{"compound": "RuSi", "space_group": "Pm-3m", "system": "Na diffusion via vacancies, on Si's site, paired with a vacancy of Si", "method": "DFT (r2SCAN)", "Bader charge of Na (at the transition state) [e]": 0.73, "magnetic moment of Na (at the transition state) [μB]": 0, "relaxation volume (at the transition state) [Å³]": 2.4, "shortest Na-Ru distance (at the transition state) [Å]": 2.36}
{"compound": "α-quartz SiO2", "space_group": "P3221", "system": "Ga on Si's site next to interstitial Na, charge 0, atom: Na with 6 O at 2.16 to 2.69 Å, part of the defect", "method": "DFT (r2SCAN)", "Bader charge of Na (ground state) [e]": 0.87}
{"compound": "Nb", "space_group": "Im-3m", "system": "Na on Nb's site", "method": "DFT (r2SCAN)", "Bader charge of Na [e]": 0.69, "magnetic moment of Na [μB]": 0, "relaxation volume [Å³]": 4.1, "shortest Na-Nb distance [Å]": 2.96}